First-principles data

* tetragonal ordered KTa0.5Nb0.5O3 (space group #99): vdW-DF-C09 (remark: doubtful) harmonic average of the effective mass of holes over crystal directions 1.429 m₀
* rhombohedral SnSi5C6 (space group #146), under biaxial strain of +0.8% in the (0001) plane: PBE+D3(BJ) harmonic average of the effective mass of holes over crystal directions 0.619 m₀
* orthorhombic ScB7N8 (space group #38): PBE+D3(BJ) harmonic average of the effective mass of holes over crystal directions 5.234 m₀
* monoclinic ordered Ga0.25Al0.75P0.25As0.75 (space group #8): SCAN harmonic average of the effective mass of holes over crystal directions 0.240 m₀
* cinnabar HgTe: GLLB-SC harmonic average of the effective mass of holes over crystal directions 0.684 m₀ [experiment: HgTe (F-43m): hole mass 0.5 m_e (density-of-states)]
* rhombohedral BaTiO3 (space group #160), under biaxial strain of +1% in the (0001) plane: AM05 harmonic average of the effective mass of holes over crystal directions 1.361 m₀, E_strained − E_unstrained 2.126 meV atom⁻¹, average in-plane stress (tensile positive) 2.880 GPa
* K3Ca2SbO6 (space group Fddd), +2.25% shear strain between [001] and [010]: PBEsol (remark: doubtful) harmonic average of the effective mass of holes over crystal directions 2.634 m₀
* tetragonal LiInS2 (space group #122), in the unit cell of LiInSe2: r²SCAN harmonic average of the effective mass of holes over crystal directions 0.728 m₀
* hexagonal RbInSiO4 (space group #173): r²SCAN (remark: doubtful) harmonic average of the effective mass of holes over crystal directions 4.410 m₀
* tetragonal ordered SrZr0.5Hf0.5O3 (space group #123), in the unit cell of Sr2ZrTiO6: r²SCAN (remark: doubtful) harmonic average of the effective mass of holes over crystal directions 1.250 m₀
* monoclinic ordered Hf0.5Ti0.5O2 (space group #7), -1.5% axial strain in the [001] direction: r²SCAN (remark: doubtful) harmonic average of the effective mass of holes over crystal directions 3.695 m₀
* monoclinic ordered GeS0.5Te0.5 (space group #8), [100] axis strained by +2.4%, remaining dimensions unchanged: PBEsol (remark: doubtful) harmonic average of the effective mass of holes over crystal directions 0.099 m₀
* orthorhombic WO2Br2 (space group #51), +1% axial strain in the [100] direction: rev-vdW-DF2 harmonic average of the effective mass of holes over crystal directions 1.179 m₀, E_strained − E_unstrained 1.559 meV atom⁻¹, tension-positive uniaxial stress 2.120 GPa
* rhombohedral Li16Ta2N8O (space group #148), under biaxial strain of +1.5% in the (0001) plane: PBE harmonic average of the effective mass of holes over crystal directions 2.843 m₀, E_strained − E_unstrained 1.848 meV atom⁻¹, average in-plane stress (tensile positive) 2.244 GPa
* Pb2HfTiO6 (space group P4/mmm): PBEsol harmonic average of the effective mass of holes over crystal directions 0.424 m₀
* GeI2, two-dimensional crystal: WC harmonic average of the effective mass of holes over crystal directions 0.884 m₀